First-principles data

| Formula | Case | Functional | Remark | log10 uptake rate on Cu(111) minus log10 uptake rate on SiOCH at 250 °C | log10 uptake rate on Cu(111) minus log10 uptake rate on SiOCH at 400 °C |
|---|---|---|---|---|---|
| bare Cu(111) versus methylated amorphous SiO2 (a model of SiOCH), with 2.8 Si-CH3 and 1.4 OH per nm² | initial uptake of TiI4 with no inhibitor, precursor at 10 Pa | transition-state theory on optB88-vdW//r²SCAN+rVV10 (no better than guessing on published processes) | r2SCAN+rVV10 missed its lab check on sticking probabilities; first steps on ideal surfaces, not a film's selectivity; one patch of a glass that a learned potential made; the slab may have a lower form; this approach missed its lab check on selectivity; uptake on Cu(111) may be too high | 1.9 | 2.0 |